When C5H8N6O in #14 is calculated with r²SCAN+rVV10, the mean atoms-in-molecules (AIM) charge on C is 1.08 e, the mean atoms-in-molecules (AIM) charge on H is 0.49 e, the mean atoms-in-molecules (AIM) charge on O is -1.29 e and the mean atoms-in-molecules (AIM) charge on N is -1.34 e.
When C16H10Cu3N7S3 in #1 is calculated with r²SCAN+rVV10, the mean atoms-in-molecules (AIM) charge on Cu is 0.71 e, the mean atoms-in-molecules (AIM) charge on C is 0.30 e, the mean atoms-in-molecules (AIM) charge on N is -1.21 e, the mean atoms-in-molecules (AIM) charge on H is 0.12 e and the mean atoms-in-molecules (AIM) charge on S is 0.12 e.
We ran r2SCAN meta-GGA on TaMn3Na4S8 in #166 and found that its mean atoms-in-molecules (AIM) charge on Na is 0.86 e, its mean atoms-in-molecules (AIM) charge on Mn is 1.32 e, its mean atoms-in-molecules (AIM) charge on Ta is 2.26 e and its mean atoms-in-molecules (AIM) charge on S is -1.21 e.
We ran r2SCAN meta-GGA on Pt2La3Ca2 in #12 and found that its mean atoms-in-molecules (AIM) charge on Ca is 1.19 e, its mean atoms-in-molecules (AIM) charge on La is 0.75 e and its mean atoms-in-molecules (AIM) charge on Pt is -2.32 e.
We ran r2SCAN meta-GGA on GaZrPt2 in #194 and found that its mean atoms-in-molecules (AIM) charge on Pt is -1.26 e, its mean atoms-in-molecules (AIM) charge on Zr is 1.91 e and its mean atoms-in-molecules (AIM) charge on Ga is 0.60 e.
When GaRh2Y in #166 is calculated with r2SCAN meta-GGA, the mean atoms-in-molecules (AIM) charge on Y is 1.68 e, the mean atoms-in-molecules (AIM) charge on Rh is -0.97 e and the mean atoms-in-molecules (AIM) charge on Ga is 0.26 e.
We ran r²SCAN+rVV10 on PdHgRb2Cl6 in #139 and found that its mean atoms-in-molecules (AIM) charge on Rb is 0.90 e, its mean atoms-in-molecules (AIM) charge on Hg is 0.86 e, its mean atoms-in-molecules (AIM) charge on Pd is 0.72 e and its mean atoms-in-molecules (AIM) charge on Cl is -0.56 e.
When Pd2Ca2P in #71 is calculated with r2SCAN meta-GGA, the mean atoms-in-molecules (AIM) charge on Ca is 1.38 e, the mean atoms-in-molecules (AIM) charge on Pd is -0.88 e and the mean atoms-in-molecules (AIM) charge on P is -0.99 e.
When GaNbIr2 in #139 is calculated with r2SCAN meta-GGA, the mean atoms-in-molecules (AIM) charge on Ir is -1.02 e, the mean atoms-in-molecules (AIM) charge on Nb is 1.54 e and the mean atoms-in-molecules (AIM) charge on Ga is 0.50 e.
When Rh5PtTe12 in #12 is calculated with r²SCAN+rVV10, the mean atoms-in-molecules (AIM) charge on Pt is -0.48 e, the mean atoms-in-molecules (AIM) charge on Rh is -0.21 e and the mean atoms-in-molecules (AIM) charge on Te is 0.13 e.
We ran r2SCAN meta-GGA on TiNiSi-type LaPtSn in Pnma and found that its mean atoms-in-molecules (AIM) charge on La is 1.55 e, its mean atoms-in-molecules (AIM) charge on Pt is -1.55 e and its mean atoms-in-molecules (AIM) charge on Sn is 0.00 e.
When InPt6Ba2Ge in #12 is calculated with r2SCAN meta-GGA, the mean atoms-in-molecules (AIM) charge on Ba is 1.38 e, the mean atoms-in-molecules (AIM) charge on Pt is -0.66 e, the mean atoms-in-molecules (AIM) charge on In is 0.65 e and the mean atoms-in-molecules (AIM) charge on Ge is 0.54 e.
We ran r2SCAN meta-GGA on AgZrB in #160 and found that its mean atoms-in-molecules (AIM) charge on Zr is 1.39 e, its mean atoms-in-molecules (AIM) charge on Ag is -0.46 e and its mean atoms-in-molecules (AIM) charge on B is -0.93 e.
We ran r2SCAN meta-GGA on CaCuZnGe2 in I-4m2 and found that its mean atoms-in-molecules (AIM) charge on Ca is 1.41 e, its mean atoms-in-molecules (AIM) charge on Cu is -0.12 e, its mean atoms-in-molecules (AIM) charge on Zn is 0.18 e and its mean atoms-in-molecules (AIM) charge on Ge is -0.73 e.
When Tl2KI3 in #71 is calculated with r²SCAN+rVV10, the mean atoms-in-molecules (AIM) charge on K is 0.82 e, the mean atoms-in-molecules (AIM) charge on Tl is 0.59 e and the mean atoms-in-molecules (AIM) charge on I is -0.67 e.
When BiNd2O2 in #139 is calculated with r2SCAN meta-GGA, the mean atoms-in-molecules (AIM) charge on Nd is 2.01 e, the mean atoms-in-molecules (AIM) charge on Bi is -1.23 e and the mean atoms-in-molecules (AIM) charge on O is -1.40 e.
When Sn3AlTi12 in #47 is calculated with r2SCAN meta-GGA, the mean atoms-in-molecules (AIM) charge on Ti is 0.57 e, the mean atoms-in-molecules (AIM) charge on Al is -1.43 e and the mean atoms-in-molecules (AIM) charge on Sn is -1.82 e.
We ran r2SCAN meta-GGA on PuCu2Li2S4 in #12 and found that its mean atoms-in-molecules (AIM) charge on Li is 0.91 e, its mean atoms-in-molecules (AIM) charge on Cu is 0.47 e, its mean atoms-in-molecules (AIM) charge on Pu is 1.85 e and its mean atoms-in-molecules (AIM) charge on S is -1.15 e.
When Sn2Y4Sb in #122 is calculated with r2SCAN meta-GGA, the mean atoms-in-molecules (AIM) charge on Y is 1.54 e, the mean atoms-in-molecules (AIM) charge on Sn is -2.11 e and the mean atoms-in-molecules (AIM) charge on Sb is -1.95 e.
We ran r2SCAN meta-GGA on SnInSc6 in #123 and found that its mean atoms-in-molecules (AIM) charge on Sc is 0.81 e, its mean atoms-in-molecules (AIM) charge on In is -2.45 e and its mean atoms-in-molecules (AIM) charge on Sn is -2.42 e.
When Am2CoO4 in #2 is calculated with r²SCAN+U, the mean atoms-in-molecules (AIM) charge on Co is 1.38 e, the mean atoms-in-molecules (AIM) charge on Am is 1.97 e and the mean atoms-in-molecules (AIM) charge on O is -1.33 e.
When C16H14N2O2 in #2 is calculated with r²SCAN+rVV10, the mean atoms-in-molecules (AIM) charge on C is 0.19 e, the mean atoms-in-molecules (AIM) charge on H is 0.14 e, the mean atoms-in-molecules (AIM) charge on O is -1.21 e and the mean atoms-in-molecules (AIM) charge on N is -1.23 e.
When BiAu4Mg5 in #123 is calculated with r2SCAN meta-GGA, the mean atoms-in-molecules (AIM) charge on Mg is 1.59 e, the mean atoms-in-molecules (AIM) charge on Au is -1.76 e and the mean atoms-in-molecules (AIM) charge on Bi is -0.95 e.
When Cu8SiS6 in Pmn21 is calculated with r2SCAN meta-GGA, the mean atoms-in-molecules (AIM) charge on Cu is 0.46 e, the mean atoms-in-molecules (AIM) charge on Si is 2.71 e and the mean atoms-in-molecules (AIM) charge on S is -1.07 e.